crystal  case  method  remark  result
inward migration of fluorine at the Si/Ti-terminated (210) surface of TiSi  axes b < c < a, the most weakly bound atom of an adsorbed layer of 5.1 F atoms/nm² (5 per cell), with the others left on the surface, from its most stable site on the surface to that up to 2.15 Å deep  RPBE + harmonic transition-state theory on rescaled rev-vdW-DF2 geometries and vibrations  not checked against measurements  base-10 logarithm of the rate constant in s⁻¹ at 200 °C -12.5; base-10 logarithm of the rate constant in s⁻¹ at 300 °C -8.1; base-10 logarithm of the rate constant in s⁻¹ at 400 °C -5.1
a-Zr₂Al₂O₇  reaction Al-O + H2 → Al-H + H-O of one molecule with one Al-O bond, for one 2.08 Å bond taken as typical, with O (coordinated to 2 Al and 2 Zr, at 91°, 94° and 109° to the bond) displaced from the attacked Al (5-fold coordinated by O)  transition-state theory on r2SCAN+rVV10  not checked against measurements; a learned potential made the glass; other bonds change too; may be several orders of magnitude too high; the search is unsure in glasses with a metal; a higher saddle may lie on the way; no tunnelling or back reaction  log10 of the rate constant in s⁻¹ from the pre-reaction complex at 25 °C -3.9; log10 of the number of reactions per bond per second at 25 °C when equilibrated with the gas at 1 bar -29.2
outward migration of atomic oxygen at the silicon-terminated (011) surface of IrSi  lattice axes b < a < c, O coverage 10.2 nm⁻² (8 atoms per cell), most weakly bound adatom moved from its most stable site up to 2.15 Å deep to its most stable surface site, other adatoms remaining on the surface  RPBE + harmonic transition-state theory on rescaled rev-vdW-DF2 geometries and vibrations  not checked against measurements; the layer reconstructs the surface, and other reconstructions may be lower; a whole plane shifted sideways, so it may depend on the slab's size; the highest saddle may be that of a move along the surface; the saddle leads to a state with a displaced host atom  base-10 logarithm of the rate constant in s⁻¹ at 200 °C -2.5; base-10 logarithm of the rate constant in s⁻¹ at 300 °C 0.2; base-10 logarithm of the rate constant in s⁻¹ at 400 °C 2.1
Si₃₂C₁₆O₄₈H₃₂ supercell representing OSG (SiCOH) with one CH₂ bridge per three oxygen bridges  reaction Si-C + H2S → Si-SH + H-C of one molecule with one Si-C bond, a single typical 1.85 Å bond between the attacked Si (bound to 2 O, 2 C) and the leaving C (bound to 2 H, 2 Si, angles to the bond 110°, 110°, 111°)  transition-state theory on r2SCAN+rVV10  not checked against measurements; the glass is a bond-switching model; may be several orders of magnitude too high; no tunnelling or back reaction  log10 of the rate constant in s⁻¹ from the pre-reaction complex at 25 °C -34.9; log10 of the number of reactions per bond per second at 25 °C when equilibrated with the gas at 1 bar -34.9
O out-diffusion at the Ru(101̄0) surface  surface coverage of 14.4 O atoms per nm², 10 per supercell, most weakly adsorbed atom going from its most favorable site no deeper than 2.15 Å to its most favorable surface site, the rest left on the surface  r2SCAN+rVV10 + harmonic transition-state theory on rescaled rev-vdW-DF2 geometries and vibrations  not checked against measurements  base-10 logarithm of the rate constant in s⁻¹ at 200 °C 4.9; base-10 logarithm of the rate constant in s⁻¹ at 300 °C 6.4; base-10 logarithm of the rate constant in s⁻¹ at 400 °C 7.4
a-ZrSiO₄  reaction Zr-O + NH3 → Zr-NH2 + H-O of one molecule with one Zr-O bond, for cleavage of one 1.93 Å bond chosen for its low transition- and final-state energies, with attack on Zr bound to 7 O and the leaving O bridging 2 Zr at 116°  transition-state theory on r2SCAN+rVV10  not checked against measurements; a learned potential made the glass; other bonds change too; may be several orders of magnitude too high; the search is unsure in glasses with a metal; the attacked bond doesn't fully break; no tunnelling or back reaction  log10 of the rate constant in s⁻¹ from the pre-reaction complex at 25 °C 0.9; log10 of the number of reactions per bond per second at 25 °C when equilibrated with the gas at 1 bar 0.9
a-As₂Se₃  reaction As-Se + HF → As-F + H-Se of one molecule with one As-Se bond, one bond selected for low ETS, r = 2.49 Å, CN(attacked As) = 3 Se, CN(leaving Se) = 2 As, θ(As–Se–As) = 90°  transition-state theory on r2SCAN+rVV10  not checked against measurements; a learned potential made the glass; may be several orders of magnitude too high; no tunnelling or back reaction  log10 of the rate constant in s⁻¹ from the pre-reaction complex at 25 °C 0.4; log10 of the number of reactions per bond per second at 25 °C when equilibrated with the gas at 1 bar -1.1
inward diffusion of O at the Ni/Si-terminated NiSi(010) surface  axes b < a < c, the most weakly bound atom of an adsorbed layer of 5.2 O atoms/nm² (3 per cell), with the others left on the surface, from its most stable site on the surface to that up to 2.15 Å deep  RPBE + harmonic transition-state theory on rescaled rev-vdW-DF2 geometries and vibrations  not checked against measurements; a lower route may have been missed  base-10 logarithm of the rate constant in s⁻¹ at 200 °C -11.9; base-10 logarithm of the rate constant in s⁻¹ at 300 °C -7.5; base-10 logarithm of the rate constant in s⁻¹ at 400 °C -4.5
outward diffusion of S at the Si-terminated C54-TiSi2(111) surface  axes a < b < c, 1.5 S atoms/nm², from its most stable site up to 2.15 Å deep to that on the surface  rev-vdW-DF2 + harmonic transition-state theory  not checked against measurements; the clean surface is partly reconstructed; a host atom moved far off its site; metastable, as a structure with a displaced host atom lies lower; the saddle leads to a state with a displaced host atom  base-10 logarithm of the rate constant in s⁻¹ at 200 °C 8.8; base-10 logarithm of the rate constant in s⁻¹ at 300 °C 9.5; base-10 logarithm of the rate constant in s⁻¹ at 400 °C 10.0
migration of the B atom deeper into ScSi at its Sc-terminated (010) surface  unit-cell axes c < a < b, B (1.7 nm⁻²), minimum-energy surface site to minimum-energy site at most 2.15 Å deep  BEEF-vdW + harmonic transition-state theory on rescaled rev-vdW-DF2 geometries and vibrations  not checked against measurements  base-10 logarithm of the rate constant in s⁻¹ at 200 °C 5.9; base-10 logarithm of the rate constant in s⁻¹ at 300 °C 7.0; base-10 logarithm of the rate constant in s⁻¹ at 400 °C 7.8
a-SiCN:H with 21 at.% H (modeled as Si₄₆N₃₂C₂₆H₂₈)  reaction Si-H + HCl → Si-Cl + H2 of one molecule with one Si-H bond, scissile bond 1.49 Å, one site picked for a low-lying TS, Si reaction center bound to 1 H and 3 C, departing H bound to 1 Si  transition-state theory on r2SCAN+rVV10  not checked against measurements; the glass is a bond-switching model; this glass's gap and easiest reactions may be those of defects; may be several orders of magnitude too high; no tunnelling or back reaction  log10 of the rate constant in s⁻¹ from the pre-reaction complex at 25 °C -3.8; log10 of the number of reactions per bond per second at 25 °C when equilibrated with the gas at 1 bar -7.1
a-Al₃O₃N  reaction Al-N + NH3 → Al-NH2 + H-N of one molecule with one Al-N bond, at one 1.88 Å bond picked for a low transition state and for a low product, with the attacked Al bonded to 4 O and 1 N, and the leaving N to 4 Al at angles of 89°, 109° and 110° to the bond  transition-state theory on r2SCAN+rVV10  not checked against measurements; a learned potential made the glass; other bonds change too; the search is unsure in glasses with a metal; includes the molecule's move from another atom, where it may react more easily; the attacked bond doesn't fully break; no tunnelling or back reaction  log10 of the rate constant in s⁻¹ from the pre-reaction complex at 400 °C 7.5; log10 of the rate constant in s⁻¹ from the pre-reaction complex at 900 °C 9.9
inward diffusion of N at the Al/Ni-terminated NiAl(110) surface  the most weakly bound atom of an adsorbed layer of 10.0 N atoms/nm² (7 per cell), with the others left on the surface, from its most stable site up to 2.15 Å deep to that 2.15 to 4.3 Å deep  RPBE + harmonic transition-state theory on rescaled rev-vdW-DF2 geometries and vibrations  not checked against measurements; the layer reconstructs the surface, and other reconstructions may be lower  base-10 logarithm of the rate constant in s⁻¹ at 200 °C 9.6; base-10 logarithm of the rate constant in s⁻¹ at 300 °C 10.2; base-10 logarithm of the rate constant in s⁻¹ at 400 °C 10.6
S diffusing inward at the Al-terminated γ-TiAl(110) surface  indices of the four-atom cell, 1.5 S atoms/nm², from its most stable site on the surface to that up to 2.15 Å deep  RPBE + harmonic transition-state theory on rescaled rev-vdW-DF2 geometries and vibrations  not checked against measurements; the saddle leads to a state with a displaced host atom  base-10 logarithm of the rate constant in s⁻¹ at 200 °C -20.1; base-10 logarithm of the rate constant in s⁻¹ at 300 °C -14.4; base-10 logarithm of the rate constant in s⁻¹ at 400 °C -10.4
hydrogen diffusion toward the stepped Rh(211) surface from below  at 9.9 H nm⁻² (7 in the cell), for the most weakly bound atom with the others left on the surface: lowest-energy site down to 2.15 Å → lowest-energy surface site, tunneling ignored  BEEF-vdW + harmonic transition-state theory on rescaled rev-vdW-DF2 geometries and vibrations  not checked against measurements; the saddle leads to a state with another adatom moved  base-10 logarithm of the rate constant in s⁻¹ at 200 °C 10.5; base-10 logarithm of the rate constant in s⁻¹ at 300 °C 10.9; base-10 logarithm of the rate constant in s⁻¹ at 400 °C 11.2
inward diffusion of N at the Al/Ru-terminated RuAl(110) surface  1.3 N atoms/nm², from its most stable site up to 2.15 Å deep to that 2.15 to 4.3 Å deep  RPBE + harmonic transition-state theory on rescaled rev-vdW-DF2 geometries and vibrations  not checked against measurements  base-10 logarithm of the rate constant in s⁻¹ at 200 °C -0.5; base-10 logarithm of the rate constant in s⁻¹ at 300 °C 1.9; base-10 logarithm of the rate constant in s⁻¹ at 400 °C 3.6
migration of the O atom deeper into Mo₃Si at its Si-terminated (110) surface  10.3 at./nm² of adsorbed O (7 per simulation cell), surface-to-subsurface migration of the weakest-bound atom between its most stable sites, final depth up to 2.15 Å, others as surface spectators  rev-vdW-DF2 + harmonic transition-state theory  not checked against measurements  base-10 logarithm of the rate constant in s⁻¹ at 200 °C -8.7; base-10 logarithm of the rate constant in s⁻¹ at 300 °C -4.9; base-10 logarithm of the rate constant in s⁻¹ at 400 °C -2.3
near-surface diffusion of F away from the bulk in Co/Si-terminated CoSi₂(110)  fluorine at 1.2 atoms/nm², resurfacing from the most favorable site at most 2.15 Å deep to the most favorable surface site  BEEF-vdW + harmonic transition-state theory on rescaled rev-vdW-DF2 geometries and vibrations  not checked against measurements  base-10 logarithm of the rate constant in s⁻¹ at 200 °C 10.7; base-10 logarithm of the rate constant in s⁻¹ at 300 °C 11.1; base-10 logarithm of the rate constant in s⁻¹ at 400 °C 11.3
O out-diffusion at the Pd(111) surface  surface coverage of 10.1 O atoms per nm², 6 per supercell, most weakly adsorbed atom going from its most favorable site no deeper than 2.15 Å to its most favorable surface site, the rest left on the surface  RPBE + harmonic transition-state theory on rescaled rev-vdW-DF2 geometries and vibrations  not checked against measurements; a host atom moved far off its site; metastable, as a structure with a displaced host atom lies lower; the highest saddle may be that of a move along the surface; rough, as the saddle is mainly a motion of other atoms; the saddle leads to a state with another adatom moved  base-10 logarithm of the rate constant in s⁻¹ at 200 °C 6.7; base-10 logarithm of the rate constant in s⁻¹ at 300 °C 7.9; base-10 logarithm of the rate constant in s⁻¹ at 400 °C 8.7
outward diffusion of F at the W(100) surface  1.2 F atoms/nm², from its most stable site up to 2.15 Å deep to that on the surface  r2SCAN+rVV10 + harmonic transition-state theory on rescaled rev-vdW-DF2 geometries and vibrations  not checked against measurements  base-10 logarithm of the rate constant in s⁻¹ at 200 °C 8.0; base-10 logarithm of the rate constant in s⁻¹ at 300 °C 8.7; base-10 logarithm of the rate constant in s⁻¹ at 400 °C 9.1
a-Nb₂O₅  reaction Nb-O + H2S → Nb-SH + H-O of one molecule with one Nb-O bond, site selected as typical, Nb–O distance 1.94 Å, first shell of 7 O for the attacked Nb and 2 Nb for the leaving O, Nb–O–Nb = 166°  transition-state theory on r2SCAN+rVV10  not checked against measurements; a learned potential made the glass; other bonds change too; the search is unsure in glasses with a metal; the attacked bond doesn't fully break; no tunnelling or back reaction  log10 of the rate constant in s⁻¹ from the pre-reaction complex at 400 °C 10.7; log10 of the number of reactions per bond per second at 400 °C when equilibrated with the gas at 1 bar -1.5; log10 of the rate constant in s⁻¹ from the pre-reaction complex at 900 °C 11.5; log10 of the number of reactions per bond per second at 900 °C when equilibrated with the gas at 1 bar 1.0
gas-phase reaction CF2C(OH)CHC(CF3)OH → CF2CCHC(CF3)O + H2O  -  transition-state theory on r2SCAN-D4//PBE0-D3(BJ) with Lindemann falloff  the same calculation in ωB97M-V missed its lab check on main-group rates  log10 of the first-order rate constant in s⁻¹ at 300 °C under 100 Pa of N₂ -1.7
non-crystalline sp² BN  reaction B-N + H2S → B-SH + H-N of one molecule with one B-N bond, representative scissile bond of 1.46 Å, attacked B center 3-fold coordinated by N, departing N 3-fold by B, angled 121° and 129° from that bond  transition-state theory on r2SCAN+rVV10  not checked against measurements; the glass is a bond-switching model; may be several orders of magnitude too high; no tunnelling or back reaction  log10 of the rate constant in s⁻¹ from the pre-reaction complex at 25 °C -18.2; log10 of the number of reactions per bond per second at 25 °C when equilibrated with the gas at 1 bar -18.4
F ingress at the Si-terminated (112) face of MoSi₂ (tetragonal)  4.8 at./nm² of adsorbed F (4 per simulation cell), surface-to-subsurface migration of the weakest-bound atom between its most stable sites, final depth up to 2.15 Å, others as surface spectators  r2SCAN+rVV10 + harmonic transition-state theory on rescaled rev-vdW-DF2 geometries and vibrations  not checked against measurements; the highest saddle may be that of a move along the surface; the saddle leads to a state with a displaced host atom  base-10 logarithm of the rate constant in s⁻¹ at 200 °C -41.2; base-10 logarithm of the rate constant in s⁻¹ at 300 °C -31.8; base-10 logarithm of the rate constant in s⁻¹ at 400 °C -25.2
organosilicate glass (SiCOH) in porous form (methyl:Si = 2:3, cell formula Si₂₇C₁₈O₄₅H₅₄)  reaction Si-CH3 + H2S → Si-SH + CH4 of one molecule with one Si-CH3 bond, attack on Si bonded to 3 O and 1 C, cleaving one 1.84 Å bond to C that carries 3 H and 1 Si, at 111°, 111° and 112° to that bond, site chosen for low TS energy  transition-state theory on r2SCAN+rVV10  not checked against measurements; the glass is a bond-switching model; may be several orders of magnitude too high; no tunnelling or back reaction  log10 of the rate constant in s⁻¹ from the pre-reaction complex at 25 °C -28.5; log10 of the number of reactions per bond per second at 25 °C when equilibrated with the gas at 1 bar -30.2
inward diffusion of O at the Si/Ti-terminated Ti5Si3(0001) surface  the most weakly bound atom of an adsorbed layer of 4.2 O atoms/nm² (2 per cell), with the others left on the surface, from its most stable site up to 2.15 Å deep to that 2.15 to 4.3 Å deep  rev-vdW-DF2 + harmonic transition-state theory  not checked against measurements  base-10 logarithm of the rate constant in s⁻¹ at 200 °C -9.8; base-10 logarithm of the rate constant in s⁻¹ at 300 °C -5.8; base-10 logarithm of the rate constant in s⁻¹ at 400 °C -3.0
amorphous MgSiO3  reaction Mg-O + NH3 → Mg-NH2 + H-O of one molecule with one Mg-O bond, at one 2.19 Å bond picked as typical, with the attacked Mg bonded to 6 O, and the leaving O to 1 Si and 3 Mg at angles of 90°, 90° and 99° to the bond  transition-state theory on r2SCAN+rVV10  not checked against measurements; a learned potential made the glass; other bonds change too; may be several orders of magnitude too high; the search is unsure in glasses with a metal; includes the molecule's move from another atom, where it may react more easily; leaves out any barrier to the bond's final parting; a higher saddle may lie on the way; no tunnelling or back reaction  log10 of the rate constant in s⁻¹ from the pre-reaction complex at 25 °C -33.3
B- and P-doped silica glass with B:P:Si = 3:2:14 (simulated as Si₂₈B₆P₄O₇₅)  reaction B-O + HBr → B-Br + H-O of one molecule with one B-O bond, for cleavage of one typical 1.38 Å bond between the B under attack (bound to 3 O) and the departing O (bound to 1 B and 1 P, bond angle 142°)  transition-state theory on r2SCAN+rVV10  not checked against measurements; the glass is a bond-switching model; may be several orders of magnitude too high; a higher saddle may lie on the way; no tunnelling or back reaction  log10 of the rate constant in s⁻¹ from the pre-reaction complex at 25 °C -14.4; log10 of the number of reactions per bond per second at 25 °C when equilibrated with the gas at 1 bar -21.7
a-La₂Hf₂O₇  reaction Hf-O + H2 → Hf-H + H-O of one molecule with one Hf-O bond, one reaction site chosen for a low transition state: 1.98 Å bond, attacked Hf 6-fold coordinated by O, leaving O linked to 1 Hf and 2 La, making angles of 106° and 128° with the bond  transition-state theory on r2SCAN+rVV10  not checked against measurements; a learned potential made the glass; other bonds change too; may be several orders of magnitude too high; the search is unsure in glasses with a metal; rough, as the saddle's unstable mode wasn't resolved; the attacked bond doesn't fully break; no tunnelling or back reaction  log10 of the rate constant in s⁻¹ from the pre-reaction complex at 25 °C 1.1
a-MgAl₂O₄  reaction Al-O + HF → Al-F + H-O of one molecule with one Al-O bond, one reaction site chosen for a low transition state: 1.76 Å bond, attacked Al 4-fold coordinated by O, leaving O linked to 2 Al and 1 Mg, making angles of 109° and 151° with the bond  transition-state theory on r2SCAN+rVV10  not checked against measurements; a learned potential made the glass; other bonds change too; the search is unsure in glasses with a metal; includes the molecule's move from another atom, where it may react more easily; rough, as the saddle's unstable mode wasn't resolved; the attacked bond doesn't fully break; a higher saddle may lie on the way; no tunnelling or back reaction  log10 of the rate constant in s⁻¹ from the pre-reaction complex at 400 °C 11.7; log10 of the rate constant in s⁻¹ from the pre-reaction complex at 900 °C 12.1
inward diffusion of H at the Si-terminated ZrSi2(021) surface  axes c < a < b, 1.6 H atoms/nm², from its most stable site on the surface to that up to 2.58 Å deep, no tunneling  r2SCAN+rVV10 + harmonic transition-state theory on rescaled rev-vdW-DF2 geometries and vibrations  not checked against measurements  base-10 logarithm of the rate constant in s⁻¹ at 200 °C 3.0; base-10 logarithm of the rate constant in s⁻¹ at 300 °C 4.7; base-10 logarithm of the rate constant in s⁻¹ at 400 °C 5.9
a-Ta₃N₅  reaction Ta-N + H2 → Ta-H + H-N of one molecule with one Ta-N bond, local geometry of one site picked for low-energy transition and final states: 2.2 Å bond from the attacked Ta (6 N ligands) to the leaving N (bound to 3 Ta, angles to the bond 94° and 172°)  transition-state theory on r2SCAN+rVV10  not checked against measurements; a learned potential made the glass; may be several orders of magnitude too high; the search is unsure in glasses with a metal; the attacked bond doesn't fully break; no tunnelling or back reaction  log10 of the rate constant in s⁻¹ from the pre-reaction complex at 25 °C 9.0; log10 of the number of reactions per bond per second at 25 °C when equilibrated with the gas at 1 bar -6.5